Simulation summary

Compound  Space group  Functional  Remark  Highest phonon wavenumber at q = 0 (without LO–TO splitting) [1/cm]
LaBrI2  Cmcm  rVV10  without LO-TO splitting  156
Ba3SrGa4Si4  P-6m2  HSE06  without LO-TO splitting  360